First-principles data

With HSE06, we obtain for Zn2CdC3N6 (C2/m, monoclinic) (remark: doubtful: it includes the strain energy of another functional's geometry) a CdCN2–ZnCN2 mixing energy (R-3m endmembers as reference) of 9.451 meV atom⁻¹.